DFT results

H-terminated Si(111) (one H per surface Si atom), etch step (*Si)3Si• + Cl2(g) → (*Si)3SiCl + Cl(g) (the dangling bond taking Cl from Cl2), in-plane cell area of 1.15 nm²; r²SCAN+rVV10 (remark: other bonds change too; without the halogen atom's spin-orbit coupling); ΔZPE of reaction (isolated reactants to isolated products) 0.01 eV